Computed values

In2O3 (space group Ia-3) with 6.25% of the In atoms replaced by Al (1.9×10²¹ cm⁻³), charge-neutral periodic doping, site bonded to 6 oxygen atoms, cell fixed to the undoped r2SCAN lattice, dopant site symmetry -3, no spin-orbit interaction; LAK on r2SCAN geometries (remark: not checked against measurements; another form is close in energy, and other methods may prefer it); number of free carriers per dopant in the host's bands 0.00
Si3Ge:C (P-4m2, 12.5% of Ge sites, [C] = 1.5×10²¹ cm⁻³), ordered alloy, neutral dopants in a periodic supercell, undoped r2SCAN lattice parameters, without SOC; r²SCAN (remark: not checked against measurements); number of free carriers per dopant in the host's bands 0.00
bulk SiGe (F-43m) in which 3.12% of the silicon sites are occupied by tin (impurity density 7.3×10²⁰ cm⁻³), ordered alloy, neutral dopants in a periodic supercell, undoped r2SCAN lattice parameters, without SOC; TASK on r2SCAN geometries (remark: not checked against measurements); number of free carriers per dopant in the host's bands 0.00
In2O3 (Ia-3) with Y on 3.12% of the In sites (9.5×10²⁰ cm⁻³), periodic array of neutral dopants, site beside 6 O, at the undoped r2SCAN lattice, site symmetry 2, no spin-orbit coupling; LAK on r2SCAN geometries (remark: not checked against measurements; another form is close in energy, and other methods may prefer it); number of free carriers per dopant in the host's bands 0.00
InGaZnO4 (R3m) with Al on 25% of the In sites (3.1×10²¹ cm⁻³), crystal with Ga and Zn in separate layers, periodic array of neutral dopants, at the undoped r2SCAN lattice, no spin-orbit coupling; TASK on r2SCAN geometries (remark: not checked against measurements); number of free carriers per dopant in the host's bands 0.00
3C-SiC (F-43m) containing 1.8×10²¹ cm⁻³ of substitutional Al_C (3.7% of the C sublattice), without spin-orbit coupling, periodic arrangement of neutral dopant atoms, undoped bulk r2SCAN cell dimensions; LAK on r2SCAN geometries (remark: not checked against measurements; one dopant per cell can't show mixed charge states); number of free carriers per dopant in the host's bands 0.00
crystalline silicon (Fd-3m) with 2.3×10²⁰ cm⁻³ of carbon impurities occupying 0.463% of the lattice sites, without spin-orbit coupling, periodic arrangement of neutral dopant atoms, undoped bulk r2SCAN cell dimensions; TASK on r2SCAN geometries (remark: not checked against measurements); number of free carriers per dopant in the host's bands 0.00
Sb-substituted InGaZnO4 (R3m, 11.1% of the In sublattice, 1.4×10²¹ cm⁻³), crystalline, separate Ga and Zn layers, periodic dopants (q = 0), undoped r2SCAN cell, w/o SOC; TASK on r2SCAN geometries (remark: not checked against measurements; one dopant per cell can't show mixed charge states); number of free carriers per dopant in the host's bands 0.00